With r2SCAN, we obtain for a Cl(O)-Na(Cu) pair in Cu2O (Pn-3m) (charge state +1) a Bader charge of one Cu atom 3.2 Å from the defect center of 0.51 e, a Bader charge of one Cu atom 3.3 Å from the defect center of 0.57 e, a mean Bader charge per atom for 2 Cu atoms lying 3.4 Å from the defect center of 0.55 e, a Cu Bader charge QB (single atom, 3.5 Å from defect centre, 3rd highest value among 3 types there) of 0.45 e, a Bader charge of one Cu atom 3.5 Å from the defect center (2nd highest of 3 distinct values at that distance) of 0.51 e and a q_Bader(Cu) for one atom at 3.5 Å from the defect center (maximum over the 3 site types there) of 0.57 e.